First-principles data

- rhombohedral PAt3 (space group R-3), (0001)-plane biaxial strain: +1.5%, cell clamped out of plane: r2SCAN+D3(BJ) m_e* 0.55 m_0
- FeCo3Si2 (space group C2/m), at 10 GPa: DFT-PBEsol a-axis lattice constant 6.608 angstrom, b-axis lattice constant 3.819 angstrom, c lattice constant 4.813 angstrom, D_calc 7.897 g/cc, mean nearest-neighbour (NN) spacing 2.292 angstrom, shortest Co–neighbor distance in the first coordination shell 2.234 angstrom
- rhombohedral As4SeS2 (space group R-3m): r2SCAN+rVV10 mean atomic volume 21.7 A^3/atom
- trigonal ZrSrSeO6 (space group P312): DFT-r2SCAN m_e* 0.60 m_0
- trigonal In2Co2AgAu (space group P3m1): OFR2 (remark: doubtful: it includes the strain energy of another functional's geometry) enthalpy of formation 0.18 eV atom⁻¹
- rhombohedral ordered Si3.5Ge0.5C3 (space group R3m): rev-vdW-DF2 enthalpy of formation -0.10 eV atom⁻¹
- tetragonal Ga2Pd9Ta (space group I4/mmm), I4/mmm-ordered, unlike-pair fraction 56%: DFT-HSE06 density of electronic states g(E) within roughly 0.4 eV on either side of the Fermi level 0.248 states/eV per atom
- tetragonal AlV2 (space group I4/mmm): OFR2 mean atomic volume 13.9 A^3/atom
- parawollastonite-type CdSiO3, -2% [010] uniaxial strain: DFT-PBEsol lowest optical phonon frequency at Γ (imaginary shown as negative) 39.21 cm⁻¹, ε_∞ (isotropic average) 3.414, long-wavelength refractive index n_∞ averaged over polarisation directions 1.848 [measured: unstrained CdSiO3 (orthorhombic): refractive index = 1.739 (at 589 nm)]
- trigonal Ga6NP5 (space group P3m1), (0001)-plane biaxial strain: -1%: DFT-PBEsol energy difference ΔE with respect to the unstrained lattice 2.727 meV/atom, mean in-plane stress σ_∥ (positive = tensile) -2.079 GPa
- monoclinic InAu (space group P2_1/m): DFT-r2SCAN (remark: doubtful: it includes the strain energy of another functional's geometry) enthalpy of formation -0.28 eV atom⁻¹ [measured: InAu (phase not stated): formation enthalpy = -10.8 kcal/mol (298.15 K)]
- orthorhombic BSe (space group Fmm2): r2SCAN+D4 mean atomic volume 16.5 A^3/atom
- tetragonal Ir4MnLu2As3 (space group P-4m2): MGGAC (remark: not the ground state) density of electronic states g(E) within roughly 0.2 eV on either side of the Fermi level 0.423 states/eV per atom, spin polarization around the Fermi energy -27.88 %, maximum atom-resolved spin moment 3.519 Bohr magnetons
- tetragonal Mn2WGe (space group P4/mmm): SCAN density of electronic states g(E) within roughly 0.2 eV on either side of the Fermi level 0.282 states/eV per atom, average v_F 4.450 10⁵ m/s
- triclinic PdTe2Br6 (space group P-1): rVV10 (remark: without LO-TO splitting) maximum zone-center phonon frequency (no LO-TO splitting) 244 cm⁻¹
- tetragonal Ga4CuIr3La2 (space group P-4m2), (110)-plane biaxial strain: +2%, cell clamped out of plane: PET-OMAD-S (machine-learned potential) energy difference ΔE with respect to the unstrained lattice 11.01 meV/atom, mean in-plane stress σ_∥ (positive = tensile) 4.553 GPa
- monoclinic AlGa4In3P8 (space group Pm): DFT-r2SCAN ⟨d⟩ from the P site to its 4 NNs 2.438 angstrom
- AlB2-type MnB2 (space group P6/mmm), +3.38% shear strain between [1-100] and [0001]: DFT-HSE06 density of electronic states g(E) within roughly 0.4 eV on either side of the Fermi level 0.070 states/eV per atom
- orthorhombic Co3RuSi8 (space group Cmmm), at 8 GPa: r2SCAN+rVV10 density of electronic states g(E) within roughly 0.4 eV on either side of the Fermi level 0.364 states/eV per atom
- monoclinic Cu2La2Ba2Se3S3 (space group Pm): DFT-r2SCAN mean atomic volume 27.9 A^3/atom
- monoclinic Ga4CaO7 (space group C2/c), shear strain of +4.5% between the [100] and [010] directions: HSE06+BSE n_BSE(589 nm) 1.879
- Ti4NbGa3 (space group I4/mmm): PBEsol+DMFT largest paramagnetic-state d-shell local moment at long times 0.123 Bohr magnetons, largest instantaneous d-shell magnetic moment 1.680 Bohr magnetons, effective mass enhancement 1.196
- hexagonal In3PdIrNb3 (space group P-6): SevenNet-l3i5 (machine-learned potential) incompressibility 143 GPa
- monoclinic C12H8AgN5O3 (space group C2): TASK calculated band gap 2.32 eV
- cubic AlMn (space group Pm-3m), (001)-plane biaxial strain: +1.6%: DFT-HSE06 density of electronic states g(E) within roughly 0.2 eV on either side of the Fermi level 0.310 states/eV per atom, spin polarization around the Fermi energy -54.36 %, maximum atom-resolved spin moment 3.918 Bohr magnetons [measured: unstrained AlMn (τ, P4/mmm): ordered moment = 1.94 μB (for Mn)]
- hexagonal ordered Mg0.875Zn0.125 (space group P-6m2), +1% [1-100] uniaxial strain: rVV10 (remark: doubtful) density of electronic states g(E) within roughly 0.2 eV on either side of the Fermi level 0.338 states/eV per atom
- rhombohedral BiCdSeS (space group R3m): DFT-PBEsol mean atomic volume 24.1 A^3/atom
- tetragonal FeIr8 (space group I4/mmm): DFT (LDA) net spin moment 0.16 μ_B/atom
- triclinic C6H16O14 (space group P-1), at 0.5 GPa: HSE06+D3 calculated lowest direct bandgap 7.205 eV
- orthorhombic PbSrCu2Lu2S6 (space group Amm2), +1.5% [100] uniaxial strain: MACE-MPA-0 (machine-learned potential) mean atomic volume 21.3 A^3/atom
- tetragonal Ag6Co2Ti3Zr5 (space group I4mm), at 10 GPa: DFT-PBEsol density of electronic states g(E) within roughly 0.4 eV on either side of the Fermi level 1.013 states/eV per atom, spin polarization around the Fermi energy 1.41 %, maximum atom-resolved spin moment 0.294 Bohr magnetons
- Ta3W (space group Immm): DFT-PBEsol mean atomic volume 17.1 A^3/atom